transition-state theory on r2SCAN+rVV10 run on pristine TiN(100), RuO4 adsorbed on a full inhibitor layer of ethanethiol (bound by EtSH → C2H5S* + ½ H2; 5.0 per nm²), less one molecule per cell,, 1.78 nm² supercell, gas pressure 10 Pa (remark: not checked against measurements; with estimated vibrations) finished: log10 of the equilibrium fractional coverage of the molecular (non-dissociated) precursor state at 250 °C, ignoring its reactions = 0.0